Simulation summary

[r²SCAN] ErPtGa in Pnma, no. 62: partial DOS of Er 5d states at EF per eV and Er atom = 0.51, partial DOS of Pt 5d states at EF per eV and Pt atom = 0.20, partial DOS of Ga 4s states at EF per eV and Ga atom = 0.042, partial DOS of Ga 4p states at EF per eV and Ga atom = 0.49
[r2SCAN+rVV10] Cs2Hg2CrBr4 in I4/mmm, no. 139: conduction-band effective mass = 5.70 m_e
[r²SCAN] D03 YMg3 in Fm-3m, no. 225: average net Bader charge per Y atom = 0.86 e, average net Bader charge per Mg atom = -0.29 e
[r²SCAN] Ca2PtAl3 in R-3m, no. 166: stiffness coefficient c11 = 154 GPa, stiffness coefficient c12 = 43.8 GPa, stiffness coefficient c13 = 45.5 GPa, stiffness coefficient c33 = 169 GPa, stiffness coefficient c44 = 56.4 GPa, stiffness coefficient c14 = 6.7 GPa